DFT results

freestanding (100)-oriented rutile TiO2 (P42/mnm) film 6 cation layers thick, 2×2 cell, with 1 × (O replaced by 2 F) on each face per 54 Å² cell; one-shot HSE06 on r2SCAN+rVV10 orbitals and geometries (remark: not checked against measurements; these methods wrongly put other TiO2 phases below rutile); energy relative to the bulk rutile (P42/mnm) phase and free HF and H2O at 0 K 98.0 meV per cation